Pb2ZrSnO6 in R3m, at 7.5 GPa | TPSS (remark: doubtful: it includes the strain energy of another functional's geometry) | ΔH relative to Fm-3m: -20.58 meV atom⁻¹
ordered Ta0.5Nb0.5P in #44, -0.5% uniaxial strain along [100] | MACE-MPA-0 (machine-learned potential) | lowest Γ-point phonon frequency excluding acoustic modes (imaginary reported as negative): 123.2 1/cm
ZrAl2SrO6 in #155 | GGA-PBE | density: 5.186 g cm⁻³ | mean nearest-neighbour (NN) spacing: 1.976 Å | unit-cell parameter a: 5.311 Å | c: 12.93 Å | average Zr-site bond length (3 nearest neighbors): 2.076 Å
ordered Ge0.5Sn0.5O2 in #65 | PW91 | K0: 198 GPa